DFT results

When an In atom (bonded to 5 O at 2.08 to 2.15 Å) in amorphous oxide of In and Zn in the atomic ratio 2:1 (defect-free, melt-quenched sample 7) is calculated with r²SCAN (remark: such values missed their lab check, which had only other elements; a learned potential made the glass), the C_Q (e²qQ/h) of ¹¹⁵In is 205 MHz and the quadrupolar asymmetry is 0.46.

When an In atom (bonded to 5 O; 3.20 Å from the defect) at an O vacancy holding one H (charge -1; as H on metal; the missing O was bonded to 3 In; nearest metals In at 1.7 Å, In at 1.8 Å, In at 2.2 Å, Zn at 3.1 Å and In at 3.2 Å) in amorphous InGaZnO4 is calculated with r²SCAN (remark: such values missed their lab check, which had only other elements; a learned potential made the glass; it may ionize in a larger cell; metals trap two of the electrons, and in HSE06 such forms are almost never as stable as charge +1; the sign means little, as η is near 1), the C_Q (e²qQ/h) of ¹¹⁵In is -195 MHz and the quadrupolar asymmetry is 0.96.

When an In atom (bonded to 5 O; 2.88 Å from the defect) at interstitial H (charge -1; as a hydroxyl; nearest metals Zn at 2.3 Å, Zn at 2.6 Å, In at 2.7 Å, In at 2.9 Å and In at 2.9 Å) in amorphous InGaZnO_x (In/Ga/Zn molar ratio 5/1/6) is calculated with r²SCAN (remark: such values missed their lab check, which had only other elements; a learned potential made the glass; it may ionize in a larger cell; metals trap two of the electrons, and in HSE06 such forms are almost never as stable as charge +1; includes a lasting rearrangement of the glass), the C_Q (e²qQ/h) of ¹¹⁵In is -119 MHz and the quadrupolar asymmetry is 0.57.

When an In atom (bonded to 6 O; 3.44 Å from the defect) at interstitial H (charge +1; as a hydroxyl; nearest metals In at 2.4 Å, In at 2.4 Å, In at 3.0 Å, Ga at 3.1 Å and Ga at 3.1 Å) in amorphous oxide of In and Ga in the atomic ratio 2:1 is calculated with HSE06 on r2SCAN geometries (remark: such values missed their lab check, which had only other elements; a learned potential made the glass), the C_Q (e²qQ/h) of ¹¹⁵In is 154 MHz.

We ran HSE06 on r2SCAN geometries on an In atom (with a share of the trapped electrons; neighbours O at 2.14, 2.20, 2.31 and 2.34 Å; nearest metal Zn at 2.75 Å; 1.69 Å from the defect) at an O vacancy with one H 4.3 Å away (charge -1; as H on metal; the missing O was bonded to 2 In and 2 Zn; the metals nearest to the vacant site are In at 1.7 Å, Zn at 1.9 Å, Zn at 2.0 Å, Zn at 2.6 Å and Zn at 3.3 Å) in amorphous InGaZnO_x (In/Ga/Zn molar ratio 1/1/2) (remark: such values missed their lab check, which had only other elements; a learned potential made the glass; it may ionize in a larger cell; metals trap two of the electrons, and in HSE06 such forms are almost never as stable as charge +1; includes a lasting rearrangement of the glass; the sign means little, as η is near 1) and found that its C_Q (e²qQ/h) of ¹¹⁵In is -164 MHz and its quadrupolar asymmetry is 0.94.

When an In atom (bonded to 5 O; to 6 O without the defect; 2.34 Å from the defect) at an O vacancy holding two H (charge 0; as two H on metals; the missing O was bonded to 3 In; nearest metals In at 1.8 Å, In at 2.2 Å, In at 2.3 Å, In at 3.1 Å and In at 3.3 Å) in amorphous oxide of In and Zn in the atomic ratio 5:1 is calculated with HSE06 on r2SCAN geometries (remark: such values missed their lab check, which had only other elements; a learned potential made the glass; includes a lasting rearrangement of the glass), the C_Q (e²qQ/h) of ¹¹⁵In is -104 MHz.

We ran r²SCAN on an In atom (bonded to 5 O; 3.83 Å from the defect) at interstitial H (charge +1; as a hydroxyl; nearest metals In at 2.8 Å, In at 2.9 Å, In at 2.9 Å, In at 3.0 Å and In at 3.0 Å) in amorphous InGaZnO_x (In/Ga/Zn molar ratio 10/1/1) (remark: such values missed their lab check, which had only other elements; a learned potential made the glass; includes a lasting rearrangement of the glass) and found that its C_Q (e²qQ/h) of ¹¹⁵In is 259 MHz and its quadrupolar asymmetry is 0.36.

We ran r²SCAN on an In atom (neighbours O at 1.99, 2.01, 2.08 and 2.13 Å; nearest metal Ga at 3.14 Å; 2.59 Å from the defect) at interstitial H (charge +1; as a hydroxyl; nearest metals Ga at 2.5 Å, In at 2.6 Å, In at 2.9 Å, In at 3.0 Å and In at 3.1 Å) in amorphous oxide of In and Ga in the atomic ratio 3:1 (remark: such values missed their lab check, which had only other elements; a learned potential made the glass) and found that its C_Q (e²qQ/h) of ¹¹⁵In is -242 MHz and its quadrupolar asymmetry is 0.78.

We ran r²SCAN on an In atom (bonded to 6 O; 3.69 Å from the defect) at an O vacancy with one H 3.7 Å away (charge -1; as H on metal; the missing O was bonded to 1 In, 1 Ga and 2 Zn; the metals nearest to the vacant site are Zn at 1.6 Å, In at 2.0 Å, In at 2.2 Å, Zn at 2.3 Å and Ga at 3.0 Å) in amorphous InGaZnO_x (In/Ga/Zn molar ratio 4/2/3) (remark: such values missed their lab check, which had only other elements; a learned potential made the glass; it may ionize in a larger cell; metals trap two of the electrons, and in HSE06 such forms are almost never as stable as charge +1; the sign means little, as η is near 1) and found that its C_Q (e²qQ/h) of ¹¹⁵In is 103 MHz and its quadrupolar asymmetry is 0.94.

When an In atom (neighbours O at 2.02, 2.05, 2.06 and 2.10 Å; nearest metal In at 3.20 Å; 2.22 Å from the defect) at an O vacancy (charge +2; the missing O was bonded to 3 In; nearest metals In at 2.2 Å, In at 2.4 Å, In at 2.6 Å, In at 3.0 Å and In at 3.4 Å) in amorphous In2O3 is calculated with r²SCAN (remark: such values missed their lab check, which had only other elements; a learned potential made the glass), the C_Q (e²qQ/h) of ¹¹⁵In is -206 MHz and the quadrupolar asymmetry is 0.78.

We ran HSE06 on r2SCAN geometries on an In atom (bonded to 5 O at 2.07 to 2.29 Å) (the higher in coupling of 2 such) in amorphous InGaZnO_x (In/Ga/Zn molar ratio 5/1/3) (defect-free, melt-quenched sample 6) (remark: such values missed their lab check, which had only other elements; a learned potential made the glass) and found that its C_Q (e²qQ/h) of ¹¹⁵In is 208 MHz.

We ran LAK on r2SCAN geometries on an In atom (bonded to 6 O; 2.87 Å from the defect) at interstitial H (charge +1; as a hydroxyl; nearest metals Zn at 2.3 Å, In at 2.7 Å, Zn at 2.8 Å, In at 2.9 Å and Zn at 3.0 Å) in amorphous oxide of In and Zn in the atomic ratio 1:2 (remark: such values missed their lab check, which had only other elements; a learned potential made the glass; includes a lasting rearrangement of the glass) and found that its C_Q (e²qQ/h) of ¹¹⁵In is 163 MHz.